Simulation summary

## Na2In2ZrS6 (C2/m)
r²SCAN results
per-atom electron population of the occupied In(5s) states: 0.9
indium 5s band centre (filled states only, valence band top at zero): -5.72 eV
per-atom electron population of the occupied In(5p) states: 1.5
per-atom electron population of the occupied Zr(4d) states: 2.4
per-atom electron population of the occupied S(3p) states: 4.8
sulfur 3p band centre (filled states only, valence band top at zero): -1.71 eV

## Zr6IrP2 (P-62m)
r²SCAN results
elastic constant C11: 221 GPa
elastic constant C12: 93.3 GPa
elastic constant C13: 109 GPa
elastic constant C33: 199 GPa
elastic constant C44: 83.1 GPa